Sn2Zn2Sb3As [No. 5], gap: HSE06, wavelength: 365, period: 100, width: 30, height: 250 | Meep, on r2SCAN with the gap of HSE06 | TM transmittance of the wire-grid polarizer at 365 nm 44 %
Re2N [P63/mmc], gap: HSE06, wavelength: 365, period: 100, width: 30, height: 250 | Meep, on r2SCAN | TM transmittance of the wire-grid polarizer at 365 nm 42 %
ScZrRu2 [Fm-3m], gap: HSE06, wavelength: 365, period: 100, width: 30, height: 200 | Meep, on r2SCAN | TM transmittance of the wire-grid polarizer at 365 nm 51 %